DFT results

Task: estimate the r2SCAN meta-GGA result for SrCaSn2O6 (Imm2) (remark: without LO-TO splitting).
Answer: highest zone-center phonon 757 cm⁻¹

Task: estimate the PBEsol on HSE06 bands + SOC result for AlN (F-43m).
Answer: electron mobility at 300 K (mean over directions) 629.2 cm²/(V s) and hole mobility at 300 K (mean over directions) 27.13 cm²/(V s)
As measured, AlN (P63mc) has an electron mobility of 425 cm²/(V s). As measured, AlN (wurtzite, P63mc) has a hole mobility of 14 cm²/(V s) (highest value).

Q: What does r2SCAN meta-GGA give for Hg4Cd3Se2Te5 (R3m, rhombohedral)?
A: The density is 6.834 g/cm³, the mean distance to the nearest neighbour is 2.766 Å, the lattice constant a is 4.568 Å, the lattice constant c is 78.09 Å and the mean distance from the Cd site to its 4 nearest neighbours is 2.787 Å.

Task: estimate the DFT (PBEsol) result for delafossite AgInO2 (R-3m).
Answer: lowest optical phonon at the zone centre (negative if imaginary) 83.71 cm⁻¹

Task: estimate the AM05 result for MnGaGe (P4/nmm, tetragonal) (uniaxially strained by -2.4% along [100]).
Answer: volume 14.3 Å³ per atom

Task: estimate the r2SCAN meta-GGA result for AuAgCl6 (P312, trigonal) (remark: doubtful: the gap is so narrow that the bands may be inverted).
Answer: hole mass (harmonic mean over directions) 0.875 m_e

Task: estimate the DFT (PBEsol) result for CoPt2Al4 (R-3m, rhombohedral) (+2.4% biaxial strain parallel to (0001)).
Answer: theoretical band gap 0.00 eV

Task: estimate the r2SCAN meta-GGA result for L12 NiAu3.
Answer: phonon-limited resistivity at 300 K 5.8 μΩ cm

Q: What does HSE06 hybrid DFT give for Ca4Au (Pm-3m, cubic)?
A: The density of states within about 0.2 eV of the Fermi level is 0.946 states/eV per atom.

Q: What does MACE-MPA-0 (machine-learned potential) give for Sc6Ni2PdZn3 (Cmmm, orthorhombic)?
A: The shear modulus (Hill average) is 41.79 GPa, the Young's modulus (Hill average) is 106.5 GPa, the highest zone-centre vibration of the computed cell is 200.3 cm⁻¹, the energy of mixing from Sc2PdZn and Sc2NiZn in the P4/mmm structure is 5.381 meV/atom, the Poisson's ratio (Hill average) is 0.275 and the longitudinal speed of sound in a polycrystal is 4.987 km/s.

Task: estimate the EAM (force field) result for Zr2Fe2Al (Immm, orthorhombic).
Answer: bulk modulus 137 GPa

Task: estimate the WC result for SrCa5O6 (C2/m, monoclinic).
Answer: theoretical smallest direct gap 3.728 eV

Q: What does DFT (PBEsol) give for AlRhF6 (R-3, rhombohedral) (uniaxially strained by +3% along [1-100], zero transverse strain)?
A: The lowest optical phonon at the zone centre (negative if imaginary) is 142.2 cm⁻¹, the mean electronic relative permittivity is 2.934 and the long-wavelength refractive index (mean over directions) is 1.713.

Q: What does PET-OMat-S (machine-learned potential) give for Sr2Zn2GeSn (P-6m2, hexagonal)?
A: The lowest optical phonon at the zone centre (negative if imaginary) is 38.80 cm⁻¹.

Task: estimate the PBEsol+SOC result for V4Fe3Co3Al2 (I4/mmm, tetragonal).
Answer: magnetic moment 0.34 μB per atom

Q: What does SG4 give for CaPbF6 (Fm-3m) (at 4 GPa) (remark: without LO-TO splitting)?
A: The highest zone-center phonon is 611 cm⁻¹.